{"compound": "K2AgCdBr6", "space_group": "P21/c", "method": "r2SCAN+rVV10", "number of 3p electrons per potassium atom in filled states": 6.0, "barycentre of the filled part of the K 3p band referenced to the valence band edge Ev [eV]": -12.20, "number of 4d electrons per silver atom in filled states": 9.6, "barycentre of the filled part of the Ag 4d band referenced to the valence band edge Ev [eV]": -3.24, "number of 4d electrons per cadmium atom in filled states": 10, "barycentre of the filled part of the Cd 4d band referenced to the valence band edge Ev [eV]": -7.62}
{"compound": "MnInF₃", "space_group": "#221", "method": "r2SCAN+U", "valence-band separation Ev1 − Ev2 within the VBM spin channel [eV]": 0.00}
{"compound": "RbY2InSe4", "space_group": "P-6m2", "method": "HSE06", "calculated minimum direct energy gap [eV]": 2.86, "calculated fundamental gap including spin–orbit effects [eV]": 1.91}
{"compound": "MoCrRhIr", "space_group": "#47", "method": "r²SCAN", "Curie temperature TC [K]": 850, "mean-field estimate of the ordering temperature [K]": 1030, "paramagnetic Curie–Weiss temperature [K]": 1030, "magnon bandwidth [meV]": 587}